Calculated properties

Nb diffusion along the Σ7 (321)[-111] symmetric tilt grain boundary in bcc Mo
functional: RPBE
remark: the same calculation in r2SCAN missed its lab check
energy barrier for migration along [-111] of the pair formed by Nb on a Mo site and a Mo vacancy: 1.73 eV
energy barrier for migration along [1-45] of the pair formed by Nb on a Mo site and a Mo vacancy: 2.05 eV
barrier to niobium migration by an interstitial or interstitialcy mechanism along [-111]: 1.38 eV